Calculated properties

transition-state theory on r2SCAN+rVV10 predicts that one Xe atom in hybrid organosilica glass (SiCOH) with CH<sub>2</sub> substituted for one in four bridging oxygens (simulation cell Si<sub>32</sub>C<sub>16</sub>O<sub>48</sub>H<sub>32</sub>) (at the bottleneck in one glass model, encircled by 10 Si, 3 C and 7 O atoms, centred 1.27 Å from the closest atom of the undistorted host, tightest contact 2.57 Å from guest Xe to host H) (remark: not checked against measurements; the glass is a bond-switching model; uncertain by an order of magnitude or more; a real film may be far more permeable) has a log10 of the permeability in mol/(m s Pa) (that cell's, dilute gas, 200 °C) of -35.5 and a log10 of the permeability in mol/(m s Pa) (that cell's, dilute gas, 400 °C) of -29.2. HSE06 ΔSCF on r2SCAN+rVV10 geometries gives a C atom (in a molecule with no bond to the surface; bonded to 2 C and S) of intact adsorbed PhSH on amorphous SiO2 with 4.1 OH per nm² (coverage 0.69 per nm²) (remark: its lab check passed, but had no case like this; one small patch, and a learned potential made the glass; the surface is metastable, as it has a lower form) a core-level C 1s binding energy (from the vacuum level of the adsorbate-free surface, calibrated to one measured line) of 290.64 eV. HSE06 ΔSCF on r2SCAN+rVV10 geometries gives a C atom (bonded to 3 H and N; one of 2 alike) of intact adsorbed SiMe3(NMe2) on amorphous HfO2 with 6.7 F per nm² (coverage 0.84 per nm²) (remark: not checked against measurements; one small patch, and a learned potential made the glass; the surface is metastable, as it has a lower form) a core-level C 1s binding-energy shift (relative to C bonded to 3 H and N in gaseous SiMe3(NMe2)) of 0.27 eV. rev-vdW-DF2//r2SCAN+rVV10 predicts that the reaction Ru(chd)(CO)3 → Ru(chd)(CO)3* (between the inhibitors; Ru(chd)(CO)3 = tricarbonyl(1,3-cyclohexadiene)ruthenium) at a full inhibitor layer of 3-hexyne (bound by hexyne → C6H9* + ½ H2; 3.2 per nm²), less one molecule per cell, on clean ruthenium (0001) surface (in-plane cell area 1.57 nm²) (remark: not checked against measurements; other bonds change too; the inhibitors move aside, over an unknown barrier) has a reaction energy (from the separated reactants to the adsorbed products) of -2.08 eV. PBEsol + a Boltzmann size-effect model predicts that Cd<sub>3</sub>In [Pm-3m, No. 221] ((111)-oriented single crystal, current direction [10-1], completely diffuse boundary scattering at the surfaces) (remark: not checked against measurements; its bulk resistivity comes from a calculation that missed its lab check; the lattice has imaginary phonons at 295 K in one or more functionals) has a square-wire resistivity at 295 K (5 nm wide) of 23.7 μΩ cm, a square-wire resistivity at 295 K (10 nm wide) of 15.6 μΩ cm and a square-wire resistivity at 295 K (20 nm wide) of 11.6 μΩ cm. DD-PBE0 gives N on O's site in amorphous In-Ga-Zn oxide (In:Ga:Zn = 3:1:1) (at an O site originally bonded to Ga at 1.85 Å, Ga at 1.95 Å, In at 2.16 Å) (remark: a learned potential made the glass; not checked against measurements, and a related check on crystals missed; one site in one model) a transition level below conduction band (+1/-1) of 0.20 eV and a transition level above valence band (+1/-1) of 2.59 eV. transition-state theory on HSE06-D3(BJ)//r2SCAN+rVV10 with a ωB97M-V cluster correction gives the reaction GeH3(g) + H* → GeH4(g) (abstraction by a radical) at a surface Ge atom on hydrogen-covered germanium (111) surface (in-plane supercell area 1.25 nm²) (remark: r2SCAN+rVV10 missed its lab check on barriers) a log10 of the rate of crossing the barrier in s⁻¹ (from the gas at 1 Torr, per free site, 300 °C) of 2.8, a log10 of the rate of crossing the barrier in s⁻¹ (from the gas at 1 Torr, per free site, 400 °C) of 3.0, a log10 of the rate of crossing the barrier in s⁻¹ (from the gas at 1 Torr, per free site, 500 °C) of 3.2, a log10 of the rate constant of crossing the barrier in s⁻¹ (from the adsorbed state, 300 °C) of 10.7, a log10 of the rate constant of crossing the barrier in s⁻¹ (from the adsorbed state, 400 °C) of 11.1 and a log10 of the rate constant of crossing the barrier in s⁻¹ (from the adsorbed state, 500 °C) of 11.4. transition-state theory on rev-vdW-DF2//r2SCAN+rVV10 (no better than guessing on published processes) gives the initial uptake of MoO2Cl2 after the inhibitor (dimethylamino)trimethylsilane (100 Pa; a full layer wherever it stays) on bare Mo(110) versus dried amorphous SiO2, with strained, exposed Si and 1.4 free OH per nm² (precursor at 10 Pa) (remark: this method missed its lab check on sticking probabilities; first steps on ideal surfaces, not a film's selectivity; one patch of a glass that a learned potential made; the slab has a lower form; this approach missed its lab check on selectivity; uptake on Mo(110) may be too high) a log10 of the uptake rate on Mo(110) over that on dried SiO2 (250 °C) of 6.5. r2SCAN+rVV10 predicts that a free-standing (111) slab of cubic (Fm-3m) ZrO<sub>2</sub> with 5 cation layers (at +1.5% biaxial strain, bare, held to its symmetry) (remark: this method missed its lab check; keeps its phase only while its symmetry is held) has a change from the bulk in the spacing between cation layers 1 and 2 (counted from the surface, mean of both faces) of -1.6 % and a change from the bulk in the spacing between cation layers 2 and 3 (counted from the surface, mean of both faces) of 0.5 %. DFT (PBEsol) predicts that In-doped polar orthorhombic ZrO<sub>2</sub> (Pca2₁) with In on 6.25% of cation sites and charge-compensating vacancies on 1.56% of O sites (all stresses relaxed to zero, one SQS model Zr<sub>30</sub>In<sub>2</sub>O<sub>63</sub>, homogeneous (not domain-wall) switching with polar and spacer layers swapped) (remark: not checked against measurements) has a switching barrier of 35.7 meV per formula unit, an energy of the reversed state relative to the start, with the dopants left in place of 10.6 meV per formula unit and a spontaneous polarization (half the charge switched along c) of 50.2 μC/cm². r2SCAN meta-GGA gives C54 TiGe<sub>2</sub> [Fddd, No. 70] (a shortest, b intermediate, c longest) (remark: not checked against measurements) a product ρλ of resistivity and mean free path (constant mean free path, along a) of 12.8 ×10⁻¹⁶ Ω m², a product ρλ of resistivity and mean free path (constant mean free path, along b) of 14.8 ×10⁻¹⁶ Ω m², a product ρλ of resistivity and mean free path (constant mean free path, along c) of 15.4 ×10⁻¹⁶ Ω m² and a product ρλ of resistivity and mean free path (constant mean free path, averaged over directions) of 14.2 ×10⁻¹⁶ Ω m². PBEsol on r2SCAN+rVV10 geometries gives a (100)-cut slab of B1-ZnO (Fm-3m) with 5 cationic layers and vacuum on both sides (clean surface) (remark: not checked against measurements) a surface energy (mean of both faces) of 0.74 J/m2, an energy relative to the bulk wurtzite (P63mc) phase of 394.0 meV per cation, an energy of the crystal that it was cut from relative to the bulk wurtzite (P63mc) phase of 226.5 meV per cation and a magnitude of the difference between its faces' vacuum levels of 0.01 eV. HSE06 ΔSCF on r2SCAN geometries gives a Mg-for-Si substitution in beta-Si<sub>3</sub>N<sub>4</sub> [P6<sub>3</sub>/m, No. 176] (charge -2, atom: Si with 4 N at 1.65 to 1.75 Å, 2.9 Å from the defect) (remark: such values missed their lab check; the frozen core may make Si's shifts 10 to 20% too large) a core-level Si 2p binding-energy shift (relative to the perfect crystal) of -1.47 eV. LAK + Boltzmann transport with a constant relaxation time gives LaZn<sub>4</sub> [Cmcm, No. 63] (r2SCAN cell and atomic positions, with b > a > c) (remark: the same calculation in r2SCAN missed its lab check on Hall coefficients for a constant mean free path) an ordinary weak-field Hall coefficient at 295 K (negative if electron-like) (field along a) of 3.11 ×10⁻¹⁰ m³/C, an ordinary weak-field Hall coefficient at 295 K (negative if electron-like) (field along b) of -2.89 ×10⁻¹⁰ m³/C, an ordinary weak-field Hall coefficient at 295 K (negative if electron-like) (field along c) of -0.647 ×10⁻¹⁰ m³/C and an ordinary weak-field Hall coefficient at 295 K (negative if electron-like) (averaged over directions) of -0.143 ×10⁻¹⁰ m³/C. PBEsol + a Boltzmann size-effect model predicts that C15 ZrMo2 [Fd-3m] (averaged over orientations, single crystal with fully diffuse surfaces) (remark: not checked against measurements; its bulk resistivity comes from a calculation that missed its lab check) has a thin-film resistivity at 295 K (5 nm thick) of 23.3 μΩ cm, a thin-film resistivity at 295 K (10 nm thick) of 18.0 μΩ cm, a thin-film resistivity at 295 K (20 nm thick) of 15.2 μΩ cm and a thin-film resistivity at 295 K (50 nm thick) of 13.5 μΩ cm. PBE0-D3(BJ) predicts that the gas-phase reaction ZrMe(NMe2)3 → Zr(NMe2)3 + Me (remark: not checked against measurements) has a bond dissociation enthalpy at 298 K of 297.9 kJ/mol and a reaction entropy at 298 K and 1 bar of 151 J/(mol K). optB88-vdW//r2SCAN+rVV10 gives GeCl4 adsorbed on amorphous Al<sub>2</sub>O<sub>3</sub> with 7.2 OH/nm² (in-plane cell area 1.11 nm²) (remark: not checked against measurements; includes a surface proton's move; one patch of a glass that a learned potential made; the slab has a lower form) a molecular adsorption energy (negative if bound) of -0.93 eV. HSE06 on r2SCAN geometries gives an O atom (bonded to 1 In and 3 Zn; 2.88 Å from the defect) at an O vacancy holding one H (charge -1; as H on metal; the missing O was bonded to 1 In and 3 Zn; nearest metals Zn at 2.0 Å, Zn at 2.1 Å, Zn at 2.4 Å, In at 2.5 Å and Zn at 3.1 Å) in amorphous In-Zn oxide (In:Zn = 1:3) (remark: such values missed their lab check; a learned potential made the glass; it may ionize in a larger cell; metals trap two of the electrons, and in HSE06 such forms are almost never as stable as charge +1; includes a lasting rearrangement of the glass) a quadrupole coupling C_Q of ¹⁷O of -1.52 MHz. detailed balance with unit sticking on RPBE//rev-vdW-DF2 gives CH3 adsorbed on Al-terminated RuAl(100) (remark: the same calculation in rev-vdW-DF2 missed its lab check on binding energies) a log10 of the desorption rate constant in s⁻¹ (200 °C) of -5.0, a log10 of the desorption rate constant in s⁻¹ (300 °C) of -1.5 and a log10 of the desorption rate constant in s⁻¹ (400 °C) of 1.0. RPBE gives CO adsorbate on a clean TiN(100) substrate (molecular adsorption, coverage 0.86 nm⁻²) (remark: the same calculation in r2SCAN+rVV10 missed its lab check; the program warned about an electronic state) an adsorption energy (negative if bound) of -0.51 eV. ωB97X-D3(BJ) gives gaseous Si(OMe)2 (name: dimethoxosilicon) a shortest Si-O distance (center to ligand) of 1.636 Å, a longest Si-O distance (center to ligand) of 1.659 Å and a O-Si-O angle of 101 degrees. ωB97M-V/SMD//B3LYP-D4 predicts that the first intermediate in the aqueous cleavage of the Si-N bond of Si(NH2)3-NHSi(CH3)3 (a cluster model of SiCN) by OH⁻ (3 further explicit waters, etchant at 1 mol/L, associative path; at this point: adduct) has a Si-N Wiberg bond order (bond to the leaving group) of 0.70, an intrinsic atomic orbital charge on the central Si of 1.69 e, an intrinsic atomic orbital charge on the leaving N of -1.14 e and a Si-O Wiberg bond order (new bond) of 0.52. B3LYP-D4/C-PCM with 12 explicit outer waters predicts that the aqueous [Cu(C<sub>7</sub>H<sub>3</sub>NO<sub>4</sub>)(H<sub>2</sub>O)<sub>2</sub>] complex (square pyramidal, doublet, ligand bound by 2 carboxyl O and 1 ring N; ligand, in any protonation state: dipicolinate) has a mean bond length from Cu to the ligand's ring N of 1.929 Å, a mean bond length from Cu to the ligand's carboxyl O of 2.053 Å, a mean bond length from Cu to water of 2.104 Å, a number of hydrogen bonds donated to the outer waters of 4 and a number of hydrogen bonds accepted from the outer waters of 5. HSE06 on r2SCAN geometries gives an In atom (bonded to 6 O; 2.55 Å from the defect) at interstitial H (charge -1; as a hydroxyl; nearest metals Ga at 2.4 Å, Ga at 2.5 Å, In at 2.6 Å, Zn at 3.0 Å and In at 3.1 Å) in In-Ga-Zn oxide (amorphous, 5:1:3 metal atomic ratio) (remark: such values missed their lab check, which had only other elements; a learned potential made the glass; it may ionize in a larger cell; metals trap two of the electrons, and in HSE06 such forms are almost never as stable as charge +1; includes a lasting rearrangement of the glass) a quadrupole coupling C_Q of ¹¹⁵In of -114 MHz.